Computed values

La5YSb6(010) slab (C2/m, no. 12), film 6.8 angstroms in thickness
functional: r²SCAN+SOC
remark: doubtful: it includes the strain energy of another functional's geometry
E_surf: 1.07 J m⁻²